Calculated properties

Within CHGNet 0.3.0 (machine-learned potential), CdZn$_{3}$S$_{2}$Te$_{2}$ [No. 115] (+1.6% biaxial strain in (001), no Poisson relaxation) (remark: doubtful: it relaxed to a cell whose proportions differ from the given one's by over 8%) is found to have a strain energy of 3.241 meV atom⁻¹ and an average in-plane stress (tensile positive) of 1.115 GPa.
ordered W$_{0.375}$Mo$_{0.625}$N [No. 164] (external pressure of 12 GPa) was studied in CHGNet 0.3.0 (machine-learned potential), where its atomic volume equals 10 Å^3/atom.